Simulation summary

## Ca2LaGaO in P4/mmm
r²SCAN results
avg. Bader charge (Ca): 1.30 e
avg. Bader charge (La): 1.29 e
avg. Bader charge (Ga): -2.37 e
avg. Bader charge (O): -1.52 e